First-principles data

With r2SCAN+rVV10, we obtain for a single Ge adatom on the Ag(111) surface a nearest-neighbour distance to Ag at the preferred adsorption site of 2.55 Å, a vertical distance above the outermost atom of the clean surface, at the minimum-energy site of 1.88 Å, a Bader charge at the preferred adsorption site of 0.18 e, a size of the adatom's Hirshfeld spin moment at its lowest-energy binding site of 0.00 μB and a ΔE(hcp − fcc) of 0.058 eV.